DFT results

amorphous SiO2 with 4.1 OH per nm², reaction [C2H3O2]* + Ru(PhEt)(Et-chd) → [C2H3O2]Ru(PhEt)* + Et-chd (Ru(PhEt)(Et-chd) = (1-ethyl-1,4-cyclohexadiene)(ethylbenzene)ruthenium) at a full inhibitor layer of acetic acid (bound by AcOH + OH* → C2H3O2* + H2O; 3.4 per nm²), less one molecule per cell,, 1.45 nm² cell | HSE06-D3(BJ)//r²SCAN+rVV10 (remark: not checked against measurements; one patch of a glass that a learned potential made; the slab has a lower form) | net reaction energy with reactants and products at infinite separation 2.43 eV
dimerized Si(100) (2×1) with a monolayer of F, one on each dimer atom, Ga atom (in C2H6Ga; bonded to 2 C, and to Si of the surface) of reacted GaMe3 (split into C2H6Ga (on Si) and CH3 (on Si)), coverage 0.85 per nm² | HSE06 ΔSCF on r²SCAN+rVV10 geometries (remark: its lab check passed, but had no case like this; its calibration, in a metal, may not carry over; other products may be lower) | Ga 2p3/2 BE (vs. E_vac of the adsorbate-free surface, one-point calibration to experiment) 1122.86 eV
TiCl4 adsorbed on bare RuAl(110), coverage 1.00 per nm², intact | r²SCAN+rVV10 (remark: partly dissociated, with a bond stretched by over 18%; at best metastable, as a reacted form is lower in r2SCAN+rVV10) | d_min(Cl_ads-Ru_surf) 2.50 Å | d_min(Ti_ads-Ru_surf) 2.12 Å | maximum change in Ti–Cl bond length upon adsorption 0.426 Å
decomposition of adsorbed SiBr3Cl to adsorbed SiBr2Cl and adsorbed Br on silicon-terminated TiSi(210) (indexed with b < c < a) | rev-vdW-DF2 (remark: the saddle is mainly another motion than the bond's breaking) | Si-Br bond length in the transition state (breaking bond) 2.30 Å | magnitude of the imaginary frequency at the transition state in the rigid-slab approximation 20 1/cm | Bader charge on the adsorbate in the transition state (net) -0.15 e | zero-point energy correction to the forward activation energy -0.01 eV
AlN:Sc (4.17 cat%), layered hexagonal structure with the layers fixed flat, stress-free, one quasi-random Al46Sc2N48 cell | HSE06 on r²SCAN+rVV10 geometries (remark: not checked against measurements) | ΔE relative to wurtzite 194.3 meV per formula unit
non-crystalline SiCN hydrogenated to 39 at.% H (cell formula Si36N22C28H54), reaction Si-N + H2O → Si-OH + H-N of one molecule with one Si-N bond, at one 1.77 Å bond picked for a low transition state, with the attacked Si bonded to 2 N and 2 C, and the leaving N to 1 H and 2 Si at angles of 116° and 118° to the bond, with the molecule beside it, before it reacts | r²SCAN+rVV10 (remark: the glass is a bond-switching model) | partial charge of the attacked silicon from Bader analysis 2.87 e | q_Bader(leaving N) -1.91 e | net atomic charge of the molecule's O from Bader analysis -1.25 e | net Bader charge on the transferring H 0.58 e
monoclinic ZrO2, Fe on the Zr site, charge 0, spin 2, about C1 symmetry, nucleus: O with 1 Fe at 1.88 Å and 2 Zr at 2.10 Å, 1.88 Å from the atom with the most spin | PBEsol on HSE06 geometries (remark: the ground state is unsure) | a_iso(¹⁷O) -4.04 MHz | b(¹⁷O) in A∥ = a + 2b 1.94 MHz | electric quadrupole interaction constant eQV_zz/h of O-17 -4.45 MHz | Voronoi spin population of the atom 0.062 electrons
reaction MoH2(EtCp)2* + H* → MoH(EtCp)2* + H2* on Mo(110) | RPBE//rev-vdW-DF2 (remark: this method puts whole depositions too far uphill) | reaction energy with each species adsorbed separately 0.97 eV
a-In-Ga-Zn-O (In:Ga:Zn = 1:3:2) containing an H_i defect, mean over sites | HSE06 + transition-state theory with r²SCAN prefactors (remark: a learned potential made the glass; not checked against measurements) | log10(k/s⁻¹) for the lowest-barrier proton transfer between O atoms at 100 °C, q = +1 4.7 | log10(k/s⁻¹) for the lowest-barrier proton transfer between O atoms at 250 °C, q = +1 7.0 | log10(k/s⁻¹) for the lowest-barrier proton transfer between O atoms at 400 °C, q = +1 8.3
non-crystalline Si3N4 with surface concentrations [NH2] = 4.3 nm⁻² and [NH] = 4.3 nm⁻², etch step (*N)2SiF2 + HF(g) → (*N)SiF3 + *NH (HF breaking the Si-N back bond; once the site has reacted with 1 HF), at the Si that starts bonded to F at 1.59, F at 1.61, N at 1.73 and N at 1.75 Å, whose 1.73 Å bond breaks, 1.16 nm² cell | r²SCAN+rVV10 (remark: one patch of a glass that a learned potential made; one site of one small amorphous model; the surface is metastable, as it has a lower form) | computed HOMO–LUMO gap of the thin slab before the step, including surface states 4.02 eV
gas-phase reaction C6H5NH2 + Si(CH3)(OSiH3)3 → CH4 + Si(OSiH3)3(NHC6H5), second reactant: a molecular model of a methyl; surface modeled: a low-k organosilicate | PW6B95-D3(BJ)//ωB97X-D3(BJ) (remark: not checked against measurements) | activation enthalpy at 298 K relative to the separated reactants on the singlet surface 200.8 kJ mol⁻¹
rutile TiO2, (101) film clamped to the lattice of IrO2, space group P21/c, the ideal rutile cell's axes | r²SCAN+rVV10 (remark: this method missed its lab check; r2SCAN+rVV10 missed a lab check of how strain shifts anatase's soft mode; undoped rutile TiO2 comes out much too soft) | wavenumber of the soft transverse optical phonon polarised along a 113 1/cm | frequency of the b-polarised soft phonon 140 1/cm | soft phonon frequency for polarization along c 113 1/cm | soft-mode fraction of the ionic dielectric tensor component ε_ion,aa 0.82 | relative weight of the soft mode in the phonon part of the permittivity (E ∥ b) 0.96 | proportion of the ionic dielectric response along c arising from the soft phonon 0.26